crystal; space group; system; theory; calculated band gap [eV]; lab value
trigonal Ti2CuAl9; P-3m1; -; HSE12s; 0.00; -
rhombohedral Nb2CSe2; R-3m; -; HSE06+D3(BJ); 0.00; -
tetragonal KGaSnS4; I-4; +1.5% biaxial strain in the (001) plane; CAM-B3LYP; 6.10; unstrained KGaSnS4 (cubic, Pa-3): band gap 2.1 eV
cubic Co3Rh; Pm-3m; on the lattice of Ir3Rh; HSE06; 0.00; -